Simulation summary

Compound & Symmetry & Functional & Electron density of states mass [m_e] & Effective density of conduction states at 300 K [per cm³] & Distance to the next conduction band of its spin [eV] & Hole mass [m_e] & Hole density of states mass [m_e] & Effective density of valence states at 300 K [per cm³] \\
\hline
GdYCu2O2Se2 & P4mm, tetragonal & r²SCAN & 0.30 & 4.1e+18 & 0.41 & 0.87 & 2.4 & 9.6e+19 \\